r²SCAN predicts that Sr4MgZn3 (space group Cmmm) has a theoretical band gap of 0.00 eV.
SCAN+rVV10 gives P1 S1 Sb1 (space group P4/nmm) (constrained to the SbPSe lattice) a theoretical band gap of 0.00 eV.
r²SCAN+rVV10 gives alpha-PbO (+2% uniaxial deformation along [100], cell otherwise fixed) (remark: doubtful) a hole mass (harmonic mean over directions) of 2.228 m_e.
r²SCAN predicts that Cd1 Mg6 Pd4 Si4 Zn1 (space group Cm) has a mean distance from the Pd site to its 3 nearest neighbours of 2.468 Å.
LDA gives Br4 Ge1 Pb1 (space group C2) (remark: doubtful) a volume of 29.8 Å³/atom.
optPBE-vdW gives Al4 In2 N3 Sb3 (space group Cm) (remark: doubtful) a density of states within about 0.4 eV of the Fermi level of 0.142 states/eV per atom.
PBEsol gives As1 O8 Sc2 V1 (space group Amm2) (+2.25% (001) biaxial strain) an onset of strong absorption (10 per μm) of 3.686 eV, a reflectance at 589 nm of 14.94 %, a refractive index at 589 nm of 2.260, an extinction coefficient at 589 nm of 0.000, a refractive index at 193 nm of 2.066 and an extinction coefficient at 193 nm of 1.252.
PET-MAD-S 1.6 (machine-learned potential) gives SrPb2N2 (space group P-3m1) an energy of formation of -0.26 eV/atom.
HSEsol gives Co1 Fe8 Pt3 (space group P2/m) a net moment of 2.37 μB/atom.
r²SCAN gives Li4CdN2 (space group C2/m) (+1.2% biaxial strain in the (0001) plane) (remark: doubtful) a mean electron mass of 0.61 m_e.
r²SCAN gives Cu1 S2 Sr1 (space group P4/mmm) an energy of formation of -1.24 eV/atom.
HSE06 gives Al2 Co1 O8 S1 (space group Cmmm) (+1.6% (001) biaxial strain, out-of-plane dimension fixed) a mean distance to the nearest neighbour of 1.725 Å, a shortest distance from Al to its first shell of neighbours of 1.818 Å and a longest distance from Al to its first shell of neighbours of 2.057 Å.